Simulation summary

At the rev-vdW-DF2 level, the band of the symmetric Si-Cl stretch of Cl bonded to Si (one mode per cell) at the reacting site after the step SiH2Cl2(g) → SiHCl2* + H* (at the two atoms of one dimer (bare Si and bare Ge)) on bare Si(001)-2×1 (cell covering 2.4 square nanometres) (remark: the product may have lower forms) shows a harmonic vibrational frequency of 497 1/cm.